DFT results

crystal	method	log₁₀ of the free-hole density nh in cm⁻³	acceptor binding energy [eV]	log10 of the compensating charge density in e/cm³	chemical-potential supersaturation [eV]
Al-doped 4H-SiC (10^20.1 cm⁻³) grown at 2200 °C with an anion share of 1	VASP (PBEsol with hybrid band edges)	17.72	0.354	17.64	-0.206